DFT results

Ac2HPO2 (space group No. 44) | r2SCAN+D4 | density: 7.55 g/cm³ | energy above competing phases: 10 meV/atom
Al3AsS6 (space group No. 173) | r2SCAN | density: 2.33 g/cm³ | cohesive energy: 4.08 eV/atom
ε-titanium monoxide | r2SCAN | density: 5.17 g/cm³ | energy above competing phases: -70 meV/atom | cohesive energy: 6.57 eV/atom | states at Fermi level: 0.09 per eV per atom; vs measured: TiO (cubic, Fm-3m): density 4.93 g/cm³; TiO (phase not stated): cohesive energy 6.4197 eV per atom (standard enthalpy of atomisation at 298 K)
WB6O12 (space group R-3) | r2SCAN | density: 2.74 g/cm³ | cohesive energy: 6.59 eV/atom